| compound | symmetry | functional | remark | average nearest-neighbor distance at the 3-coordinate Hf site [Å] |
|---|---|---|---|---|
| Ta5HfN6 | P-62m | r2SCAN meta-GGA | doubtful | 2.094 |
| Ba1 Hf1 O6 Sc2 | #155 | DFT (PBE) | doubtful | 2.001 |